Calculated properties

An O atom (bonded to 1 In and 2 Ga at 1.88 to 2.14 Å) in a-InGaZnO4 (cooling rate 3 K/ps) (defect-free, quenched sample 5) was studied in LAK on r2SCAN geometries (remark: such values missed their lab check; a learned potential made the glass), where its C_Q (e²qQ/h) of ¹⁷O equals 3.18 MHz.
An H atom (neighbours Ga at 1.65 Å (which has 3 O), Ga at 1.88 Å (3 O); nearest O at 2.63 and 2.76 Å) at an O vacancy holding one H (charge 0; as H on metal; the missing O was bonded to 2 Ga and 1 Zn; nearest metals Ga at 1.7 Å, Ga at 2.0 Å, Zn at 2.2 Å, Ga at 3.3 Å and Ga at 3.3 Å) in amorphous In-Ga-Zn-O (In:Ga:Zn = 1:4:1) was studied in LAK on r2SCAN geometries (remark: a learned potential made the glass; it may ionize in a larger cell; this form is never the stable one in HSE06), where its atomic s spin population ρ_s in the PAW sphere equals 0.019 electrons.
Within transition-state theory on rev-vdW-DF2//r2SCAN+rVV10, the reaction SiH3(NiPr2) → SiH3* + NiPr2* (SiH3(NiPr2) = (diisopropylamino)silane) at a full inhibitor layer of aniline (bound by aniline → C6H6N* + ½ H2; 2.6 per nm²) on clean Mo(110) (1.54 nm² cell, gas at 10 Pa) (remark: not checked against measurements; from a constrained structure, not a true saddle; the final products' energy is unknown; the inhibitors move aside, over an unknown barrier; with estimated vibrations) is found to have a log10 of the net rate per site in s⁻¹ at 150 °C, ignoring competing reactions of -52.1, a log10 of the net rate per site in s⁻¹ at 250 °C, ignoring competing reactions of -42.5 and a log10 of the net rate per site in s⁻¹ at 350 °C, ignoring competing reactions of -35.9.
A Se atom (in Cl2HHfSe; bonded to H and Hf; accepting an H bond from O) of the adsorbed product of the step O-HfCl3* + H2Se → O-HfCl2(SeH)* + HCl (earlier: HfCl4 binds at O-H and loses Cl as HCl) on α-cristobalite SiO2(101) surface with 4.9 single silanol groups per nm² (coverage 0.61 per nm²) was studied in r2SCAN on r2SCAN+rVV10 geometries (remark: the product may have lower forms), where its Bader effective charge of selenium in the ground state equals -0.43 e, its Bader charge on Se in the core-hole state, including the charge of the hole equals -0.10 e and its extra electrons in the adsorbate's Bader volumes with the core hole relative to the ground state (overestimate of charge transfer) equals 0.16.
Within r2SCAN-D4//ωB97X-D3(BJ), gaseous Ta(NtBu)(NEt2) (name: (tert-butylimido)(diethylamido)tantalum) (remark: not checked against measurements) is found to have a vertical IE of 5.78 eV, an adiabatic ionization energy (rearranged cation) of 5.52 eV, an E(neutral) − E(anion) with both at the neutral equilibrium geometry of 0.44 eV, an adiabatic electron affinity (AEA) of 0.64 eV and a VDE of the anion of 0.94 eV.
Within r2SCAN+rVV10, wurtzite GaN alloyed with Zn and Hf at 8.33% and 8.33% of the cation sites, respectively ((0001) film at -2% biaxial strain, one quasi-random Ga40Zn4Hf4N48 cell) is found to have an effective number of nearest neighbors of Ga of 4.0, a mean interatomic distance from Ga to its bonded neighbors of 1.930 Å, an effective number of nearest neighbors of Zn of 4.0, a mean interatomic distance from Zn to its bonded neighbors of 2.009 Å, an effective number of nearest neighbors of Hf of 4.0 and a mean interatomic distance from Hf to its bonded neighbors of 2.024 Å.
Sb on Al's site in α-Al2O3 (R-3c) (net spin 1 μB at charge -1 and 0 μB at charge -2) was studied in r2SCAN (remark: such values missed their lab check), where its relaxation energy in charge state -1, from the equilibrium geometry of charge state -2 equals 1.53 eV, its dimensionless Huang–Rhys coupling constant S for the defect relaxing in charge state -1 from its charge -2 geometry equals 33, its effective vibrational quantum ħΩ at charge -1 along the generalized coordinate Q between charge states -1 and -2 equals 39 meV, its relaxation energy in charge state -2, from the equilibrium geometry of charge state -1 equals 1.46 eV, its dimensionless Huang–Rhys coupling constant S for the defect relaxing in charge state -2 from its charge -1 geometry equals 30 and its effective vibrational quantum ħΩ at charge -2 along the generalized coordinate Q between charge states -1 and -2 equals 41 meV.
A C atom (bonded to H and 2 C; one of 5 alike) of intact adsorbed PhSH on hydroxylated monoclinic HfO2(-111) surface (2.3 terminal OH/nm², 2.3 bridging OH/nm²) (coverage 0.76 per nm²) was studied in r2SCAN ΔSCF on r2SCAN+rVV10 geometries (remark: not checked against measurements), where its core-level C 1s binding-energy shift (relative to C bonded to H and 2 C in gaseous PhSH, 1.39 and 1.39 Å from its heavy neighbours) equals -0.62 eV, its initial-state part of the C 1s shift (relative to C bonded to H and 2 C in gaseous PhSH, 1.39 and 1.39 Å from its heavy neighbours) equals 0.40 eV and its final-state (screening) part of the C 1s shift (relative to C bonded to H and 2 C in gaseous PhSH, 1.39 and 1.39 Å from its heavy neighbours) equals -1.02 eV.
One impact of a neutral 50 eV Ar atom on Si(100)-(2×1), with one Cl on each dimer atom (incident along the normal, aimed at a point 0.1 Å from the highest atom, which is Cl, on a line that passes 0.10 Å from Cl 1.9 Å above the top and 0.67 Å from Si at the top, slab at 0 K, depths below the host's highest atom, negative above it) was studied in r2SCAN molecular dynamics (remark: one trajectory, not a mean), where its kinetic energy of the impinging particle at a simulation time of 0.8 fs equals 50.01 eV, its kinetic energy of the impinging particle at a simulation time of 5 fs equals 49.94 eV, its kinetic energy of the impinging particle at a simulation time of 9.2 fs equals 48.92 eV, its kinetic energy of the impinging particle at a simulation time of 13.5 fs equals 41.90 eV, its kinetic energy of the impinging particle at a simulation time of 18.8 fs equals 12.78 eV and its kinetic energy of the impinging particle at a simulation time of 20.1 fs equals 6.60 eV.
an O vacancy holding one H in amorphous In-Ga-Sn-Zn oxide (In:Ga:Sn:Zn = 2:1:1:2) (charge +1, with H bonded to Zn at 1.77 Å, Sn at 1.82 Å, and 2.50 Å from the nearest O) was studied in r2SCAN (remark: a learned potential made the glass; this method's wavenumbers just missed their lab check), where its highest H vibrational frequency in the harmonic approximation equals 1644 cm⁻¹ and its q_Bader(H) equals -0.45 e.
Rh(111) with adsorbed CH3C(C)O was studied in rev-vdW-DF2, where its sum of net atomic Bader charges over the adsorbate equals -0.55 e, its ΔWF on adsorption, 1.01 nm² per adsorbate equals -0.35 eV and its highest adsorbate normal-mode frequency (harmonic approximation) equals 3042 cm⁻¹.
Within r2SCAN+rVV10, a vacuum-separated Hf0.5Zr0.5O2 (001) slab containing 6 cation planes and constructed from the tetragonal structure (space group P42/nmc) (indexed on a 3.6 × 3.6 × 5.2 Å cell, Hf and Zr in alternate planes, with 1 H2O taken up on each face per 26 Å² cell) (remark: not checked against measurements; the film left that phase as it relaxed, and what it became depends on the search) is found to have a surface excess energy per unit area relative to the parent crystal and gaseous H2O at 0 K, averaged over both sides of 0.345 J/m2 and an E_form from bulk monoclinic P21/c and free molecular H2O at 0 K of 186.5 meV per cation.